Task: estimate the rev-vdW-DF2 result for the band of the O-H stretch of weakly hydrogen-bonded OH bonded to Mg and Si (one mode per cell) at the reacting site after the step Mg-O-H* + Hf(NMe2)4 → Mg-O-Hf(NMe2)3* + HNMe2 (earlier: MgCp2 binds at O-H and loses Cp as CpH, then H2O replaces the grafted group's Cp with OH, releasing CpH) on α-cristobalite SiO2(101) slab bearing 4.9 single silanols (≡Si-OH) per square nanometer of surface (supercell cross-section 1.6 nm²) (remark: the product may have lower forms).
Answer: average interatomic distance in the bonds that stretch 0.985 Å